Computed values

crystal; case; method; remark; ¹⁷O quadrupole coupling constant (C_Q) [MHz]; EFG asymmetry parameter η
amorphous InGaZnO4; "O atom (bonded to 2 Ga and 1 Zn; 2.62 Å from the defect) at an O vacancy (charge +2; the missing O was bonded to 1 In, 1 Ga and 2 Zn; nearest metals Zn at 1.9 Å, Ga at 2.4 Å, Zn at 2.5 Å, In at 2.6 Å and Ga at 3.4 Å)"; r²SCAN; "such values missed their lab check; a learned potential made the glass; includes a lasting rearrangement of the glass"; 4.06; 0.51